DFT results

| crystal | symmetry | system | functional | remark | result |
|---|---|---|---|---|---|
| Ta2MoGa | No. 225 | - | DFT (LDA) | - | density of states at the Fermi level 1.312 states/eV per atom; mean Fermi velocity 2.848 10⁵ m/s |
| ReSeTe | R3m | - | DFT (LDA) | - | density of states at the Fermi level 0.825 states/eV per atom; mean Fermi velocity 3.387 10⁵ m/s |
| NbMnCoIn | No. 216 | - | DFT-PBEsol | - | density of states at the Fermi level 0.218 states/eV per atom; mean Fermi velocity 1.596 10⁵ m/s; shear modulus (Hill average) 91.43 GPa; Young's modulus (Hill average) 238.7 GPa; elastic constant C11 312.5 GPa; elastic constant C12 150.6 GPa |
| YZn2Si2 | No. 164 | - | DFT-PBEsol | - | density of states at the Fermi level 0.376 states/eV per atom |
| InBP2 | No. 160 | under 4.5 GPa pressure | AM05 | - | density of states at the Fermi level 0.153 states/eV per atom; mean Fermi velocity 4.615 10⁵ m/s |
| Ni4Co4CN | P4/mmm | - | DFT-PBE | - | density of states at the Fermi level 1.219 states/eV per atom; spin polarisation near the Fermi level -67.71 %; largest spin moment on one atom 1.974 μB |
| ZrSiCSn | No. 156 | - | DFT-r2SCAN | - | density of states at the Fermi level 0.437 states/eV per atom |
| FeCoZnSi | No. 216 | under 3 GPa pressure | DFT-PBE | - | density of states at the Fermi level 1.224 states/eV per atom; mean Fermi velocity 2.104 10⁵ m/s; spin polarisation near the Fermi level -69.89 %; largest spin moment on one atom 2.392 μB |
| Ag5CoSn2 | Pmm2 | at 2.5 GPa | DFT-PBE | - | density of states at the Fermi level 0.564 states/eV per atom; spin polarisation near the Fermi level -52.21 %; largest spin moment on one atom 1.218 μB |
| SbAuNAs | R3m | at 3 GPa | DFT-PBE | - | density of states at the Fermi level 0.325 states/eV per atom; mean Fermi velocity 4.883 10⁵ m/s |
| AuAgHg2 | No. 25 | - | DFT-PBEsol | - | density of states at the Fermi level 0.336 states/eV per atom |
| Fe2Co3Ni | No. 8 | - | DFT-PBE | - | density of states at the Fermi level 0.969 states/eV per atom; spin polarisation near the Fermi level -69.42 %; largest spin moment on one atom 2.633 μB |
| MnFePt6 | No. 123 | +1% (100) biaxial strain | DFT-PBEsol | doubtful | density of states at the Fermi level 0.771 states/eV per atom; spin polarisation near the Fermi level -0.02 % |
| ZrNbN2 | No. 156 | - | DFT (LDA) | - | density of states at the Fermi level 0.809 states/eV per atom; mean Fermi velocity 2.703 10⁵ m/s |
| ordered Sn0.5Ge0.5Te | No. 31 | under 4 GPa pressure | DFT (LDA) | - | density of states at the Fermi level 0.076 states/eV per atom |
| Ni6BSn2 | P-62m | - | DFT-r2SCAN | - | density of states at the Fermi level 0.456 states/eV per atom |